DFT results

## TiSi2C3 in P3m1, (11-20) surface, 9.4 Å film
r2SCAN+rVV10 results
electron affinity (EA): 3.87 eV

## MgBe2N2 in P-3m1, (10-11) surface, 9.1 Å film
r2SCAN+D3(BJ)-ATM results
electron affinity (EA): 0.98 eV

## monoclinic Bi₂SbGaTe₆ in No. 6, freestanding sheet, 2 layers thick
rVV10 results
remark: doubtful
electron affinity (EA): 5.10 eV

## Rb3Li2I5 in Immm, (010) surface, 12.2 Å film
HSE06 results
electron affinity (EA): 1.74 eV

## monoclinic cadmium zinc telluride Cd₃Zn₂Te₅(010) surface in No. 8, 4.5 Å thick film
r2SCAN results
electron affinity (EA): 3.10 eV

## orthorhombic CsO₂Cl(100) surface in No. 63, 9.7 Å thick film
r2SCAN results
electron affinity (EA): 1.97 eV

## cubic intermetallic SrAgBi(110) surface in No. 216, 10.0 Å thick film
HSE06 results
electron affinity (EA): 3.30 eV

## barium palladium telluride BaPdTe, (110)-oriented film, roughly 11 angstroms thick, using the ordered phase's crystallographic axes, outermost barium atoms replaced by calcium
HISS results
electron affinity (EA): 3.17 eV

## triclinic aluminum indium selenide AlIn₂Se₃ in No. 1, freestanding sheet, 2 layers thick
rev-vdW-DF2 results
electron affinity (EA): 4.52 eV

## WSTe, freestanding sheet
HSE06 results
electron affinity (EA): 3.57 eV

## monoclinic GeSiS₃ in No. 14, freestanding sheet, 2 layers thick
HSE06 results
electron affinity (EA): 3.28 eV

## rhombohedral ZnSiO₃(112̄0) surface in No. 160, 6.3 Å thick film
r2SCAN results
electron affinity (EA): 3.24 eV

## rhombohedral sodium yttrium thallium chloride NaYTl₂Cl₆(112̄0) surface in No. 148, 11.3 Å thick film
HISS results
electron affinity (EA): 2.80 eV

## tetragonal Cd₂SnSiP₄(100) surface in No. 82, 8.6 Å thick film
LDA results
electron affinity (EA): 4.44 eV

## tetragonal hafnium oxide HfO₂(101) surface in No. 137, 11.7 Å thick film
r2SCAN results
electron affinity (EA): 2.26 eV
experiment: HfO2 (phase not stated): electron affinity = 2.7 eV

## BeZn2SSe2 in Imm2, (100) surface, 3.8 Å film
HLE17 results
electron affinity (EA): 3.64 eV

## MgHgTe2 in I-42d, (110) surface, 13.7 Å film
HISS results
electron affinity (EA): 3.76 eV

## trigonal AsP in No. 156, freestanding sheet, 4 layers thick
v2-sregTM results
remark: doubtful: the smearing may have much effect on the result
electron affinity (EA): 5.33 eV

## hexagonal MgPbSSe(112̄0) surface in No. 187, 6.0 Å thick film
HISS results
electron affinity (EA): 4.15 eV

## monoclinic sodium mercury fluoride Na₂HgF₄(010) surface in No. 12, 6.8 Å thick film
PBEsol results
electron affinity (EA): 4.05 eV

## monoclinic KHO(010) surface in No. 14, 7.9 Å thick film
optB88-vdW results
electron affinity (EA): 0.63 eV

## BeAg2SnS4 in I-4, (100) surface, 8.4 Å film
r2SCAN+D3(BJ) results
electron affinity (EA): 3.69 eV

## rhombohedral lithium lutetium telluride LiLuTe₂(112̄0) surface in No. 166, 14.7 Å thick film
LDA results
electron affinity (EA): 4.03 eV

## tetragonal magnesium zirconium nitride MgZrN₂(101) surface in No. 141, 8.0 Å thick film
LDA results
electron affinity (EA): 3.04 eV

## rhombohedral Ra₂AsI(112̄0) surface in No. 166, 7.4 Å thick film
PBEsol results
electron affinity (EA): 2.66 eV

## Si2GeSn in Fmm2, (010) surface, 14.5 Å film, hydrogen-capped
LDA results
electron affinity (EA): 3.97 eV

## Sr2AuBi, (110) film, about 8 Å thick
r2SCAN results
electron affinity (EA): 2.97 eV

## rhombohedral Mg₂Pb₃S₄Se(112̄0) surface in No. 166, 4.0 Å thick film
PBEsol results
electron affinity (EA): 2.91 eV

## monoclinic AgInSTe(010) surface in No. 9, 13.0 Å thick film
PBEsol results
electron affinity (EA): 4.53 eV

## trigonal BaSrZn₂SiSn(112̄0) surface in No. 156, 4.4 Å thick film
r2SCAN results
electron affinity (EA): 2.52 eV

## trigonal PbSn₂Se₂Te(112̄0) surface in No. 156, 8.6 Å thick film
rev-vdW-DF2 results
electron affinity (EA): 3.90 eV

## monoclinic CaBiO₂Cl(010) surface in No. 11, 8.2 Å thick film
LDA results
electron affinity (EA): 3.11 eV